Simulation summary

| compound | space group | case | theory | remark | E_surf [J/m2] |
|---|---|---|---|---|---|
| tetragonal NbRh | P4/mmm | (110) slab, film 10.0 angstroms in thickness | optB88-vdW | doubtful: it includes the strain energy of another functional's geometry | 2.59 |
| alpha-GeTe | R3m | (11-20) slab, film 12.7 angstroms in thickness | MS2 | doubtful: it includes the strain energy of another functional's geometry | 0.36 |